We ran r2SCAN on a Zn atom (bonded to 5 O; to 4 O without the defect; 3.76 Å from the defect) at interstitial H (charge +1; as a hydroxyl; nearest metals Zn at 2.3 Å, In at 2.5 Å, In at 2.6 Å, Ga at 2.8 Å and Zn at 3.0 Å) in amorphous form of InGaZnO₄ (remark: such values missed their lab check; a learned potential made the glass) and found that its QCC C_Q for Zn-67 is 18.6 MHz and its EFG tensor asymmetry is 0.63.